First-principles data

compound & space group & method & result & observed \\
\hline
Zn$_6$InGa$_8$ & R$\bar{3}$ & r²SCAN & formation energy 0.1 eV/atom & - \\
Ti$_3$Nb$_3$Pt$_2$ & R32 & r²SCAN & plasma frequency 3.48 eV; rms Fermi velocity 3.80 ×10⁵ m/s; resistivity times mean free path 16.3 ×10⁻¹⁶ Ω m²; lowest plasma frequency 3.48 eV; highest plasma frequency 3.49 eV; resistivity times mean free path along best axis 16.2 ×10⁻¹⁶ Ω m² & - \\
lizardite (Mg$_3$Si$_2$O$_5$(OH)$_4$) & P31m & r2SCAN+rVV10 shifted to the HSE06 gap & refractive index at long wavelengths 1.54; electronic permittivity 2.38; refractive index at 589 nm 1.55; birefringence at long wavelengths 0.029; birefringence at 589 nm 0.029; Abbe number 82 & size of the birefringence 0.008 (lizardite, at 589 nm); Mg3Si2O5(OH)4 (antigorite): refractive index 1.57 (single crystal, at 589 nm, mean refractive index) \\
SnGe$_6$Se$_8$ & R$\bar{3}$ & r2SCAN+rVV10 & shear modulus 15.1 GPa; Young's modulus 38.1 GPa; Poisson ratio 0.26; density 5.07 g/cm³; hydrostatic bulk modulus 22.5 GPa; universal anisotropy index 4.8 & - \\
ZrTe2 & C2/m & r2SCAN+rVV10 & mean Bader basin volume (Zr) 15.2 Å³; mean Bader basin volume (Te) 39.0 Å³ & - \\
Sr2MnPd3Sb4 & P-4m2 & r²SCAN & formation energy -0.8 eV/atom & - \\
La$_5$Ir$_2$Sn$_2$ & Cmce & r²SCAN & mean Bader basin volume (La) 24.3 Å³; mean Bader basin volume (Ir) 30.6 Å³; mean Bader basin volume (Sn) 42.8 Å³ & - \\
BaGd$_2$Se$_4$ & Pnma & r2SCAN+rVV10 & energy above hull 0.0 meV/atom; cohesive energy 5.37 eV/atom; density 6.23 g/cm³ & density 6.11 g/cm³ (CaFe2O4 type, pycnometry) \\
NaRhBr$_4$ & C2/m & r2SCAN+rVV10 shifted to the HSE06 gap & refractive index at long wavelengths 2.27; electronic permittivity 5.14; refractive index at 589 nm 2.49; birefringence at long wavelengths 0.146; birefringence at 589 nm 0.163; onset of direct absorption at 1 per μm 2.60 eV & - \\
Tl$_2$ReF$_7$ & C2/c & r²SCAN & effective density of valence states at 300 K 1e+21 per cm³; distance to the next valence band of its spin 0.00 eV; distance to the valence top of the other spin 1.98 eV & - \\
C$_{15}$H$_{17}$N$_3$O$_3$ & P$\bar{1}$ & r2SCAN + spin-orbit coupling & valence spin splitting 0.00 meV; valence spin splitting coefficient α 0.00 eV Å; conduction spin splitting 0.00 meV; conduction spin splitting coefficient α 0.00 eV Å & - \\
HfRu$_2$Zn & P4/mmm & r²SCAN & permittivity at 633 nm (ε1) 0.98; permittivity at 633 nm (ε2) 9.1 & - \\
CaMn2As2 & I4/mmm & r2SCAN + spin-orbit coupling & magnetic anisotropy constant 0.51 MJ/m³; magnetic anisotropy energy 0.16 meV per magnetic atom & - \\
YInWO$_6$ & P4$_2$nm & r²SCAN & elastic constant (C11) 227 GPa; elastic constant (C12) 163 GPa; elastic constant (C13) 127 GPa; elastic constant (C33) 381 GPa; elastic constant (C44) 62.4 GPa; elastic constant (C66) 159 GPa & - \\
Ba$_2$Ag$_2$Au & Amm2 & r²SCAN & states at the Fermi level 0.52 per eV per atom & - \\
Mg4Zn7 & C2/m & r²SCAN & width of hyperbolic range 0.00 eV; mean interband ε2 from 800 to 2500 nm 94 & - \\